{"formula": "wurtzite GaN", "sg": "P6_3mc, no. 186", "case": "defect pair of a Mn-for-Ga substitution and a Mg-for-Ga substitution, charge -1, spin 2, about Cs symmetry, nucleus: Ga with 4 N at 1.92 to 1.96 Å, 3.18 Å from the atom with the most spin, mean of 2 alike", "xc": "r2SCAN on HSE06 geometries", "⁶⁹Ga nuclear quadrupole coupling eQV_zz/h [MHz]": -6.74, "spin density integrated over the atom's Voronoi cell [electrons]": 0.016}